Calculated properties

C at the Si site near the SiO$_{2}$/polar 4H-SiC interfaces, model no. 3, 4H-SiC(0001)/a-SiO$_{2}$, Si face, interface 1, 1.7 Å into a-SiO$_{2}$, site coordinated by 4 O by TASK (remark: one site in one model; the same calculation in HSE06 missed its lab check) => effective correlation energy U (charge -1) -2.29 eV